{"compound": "Bi2VO4", "space_group": "C2/c", "method": "r2SCAN+U+rVV10", "energy of formation [eV/atom]": -1.7}
{"compound": "BaGa2MoS6", "space_group": "P21, #4", "method": "DFT (r2SCAN)", "energy of formation [eV/atom]": -1.2}